According to transition-state theory on r2SCAN+rVV10 (no better than guessing on published processes), the initial uptake of tricarbonyl(trimethylenemethane)ruthenium after the inhibitor butyl(dimethylamino)dimethylsilane (100 Pa; a layer with a one-molecule gap in each cell wherever it stays) on bare TiN(100) versus amorphous SiO$_{2}$ with 4.1 OH per nm² (precursor at 10 Pa) (remark: this method missed its lab check on sticking probabilities; first steps on ideal surfaces, not a film's selectivity; one patch of a glass that a learned potential made; the limits are for a further step that takes 1 s or no time; the reference surface relaxed to a lower form; the slab has a lower form; this approach missed its lab check on selectivity; uptake on SiO2 is rough) has a log₁₀ of uptake rate on TiN(100) over SiO$_{2}$ (lower limit, 250 °C) of 8.4, a log₁₀ of uptake rate on TiN(100) over SiO$_{2}$ (lower limit, 350 °C) of 5.1, an upper bound of the log10 uptake-rate ratio of TiN(100) to SiO$_{2}$ at 250 °C of 13.4 and an upper bound of the log10 uptake-rate ratio of TiN(100) to SiO$_{2}$ at 350 °C of 14.0.